* AuKTe3 in C2/c: r2SCAN+rVV10 field gradient Vzz (Au) -43.5 ×10²¹ V/m², field gradient's asymmetry (Au) 0.04
* ZnIrNiBa in R3m: r2SCAN field gradient Vzz (Ir) 12.6 ×10²¹ V/m², field gradient's asymmetry (Ir) 0.00, quadrupole coupling size (Ir) 249 MHz, highest NQR line (Ir) 124 MHz
* Al3Ga4AuCa2 in P-4m2: r2SCAN field gradient Vzz (Au) -8.85 ×10²¹ V/m², field gradient's asymmetry (Au) 0.00
* Dy5Au2Bi in I4/mcm: r2SCAN field gradient Vzz (Au) -17.4 ×10²¹ V/m², field gradient's asymmetry (Au) 0.65, quadrupole coupling size (Au) 230 MHz, highest NQR line (Au) 123 MHz
* CuPt6Y2B in R-3m: r2SCAN field gradient Vzz (Pt) -30.3 ×10²¹ V/m², field gradient's asymmetry (Pt) 0.12
* AuPd2ZnO6 in Cmmm: r2SCAN field gradient Vzz (Au) 33.7 ×10²¹ V/m², field gradient's asymmetry (Au) 0.26
* PtNi7Fe4 in P-1: r2SCAN field gradient Vzz (Pt) -2.07 ×10²¹ V/m², field gradient's asymmetry (Pt) 0.41
* OsKONBr5 in P-1: r2SCAN+rVV10 field gradient Vzz (Os) -31.1 ×10²¹ V/m², field gradient's asymmetry (Os) 0.02
* La4IrPtSe2 in P2/m: r2SCAN+rVV10 field gradient Vzz (Ir) -9.53 ×10²¹ V/m², field gradient's asymmetry (Ir) 0.56, quadrupole coupling size (Ir) 188 MHz, highest NQR line (Ir) 98.8 MHz
* Sr5P2 in C2/c: r2SCAN+rVV10 field gradient Vzz (P) -2.27 ×10²¹ V/m², field gradient's asymmetry (P) 0.43
* SnAuSc4N2 in P-6m2: r2SCAN field gradient Vzz (Au) -33.3 ×10²¹ V/m², field gradient's asymmetry (Au) 0.00, quadrupole coupling size (Au) 441 MHz, highest NQR line (Au) 221 MHz
* Ca3Pt8Au in R3m: r2SCAN field gradient Vzz (Au) -1.18 ×10²¹ V/m², field gradient's asymmetry (Au) 0.00, quadrupole coupling size (Au) 15.6 MHz, highest NQR line (Au) 7.78 MHz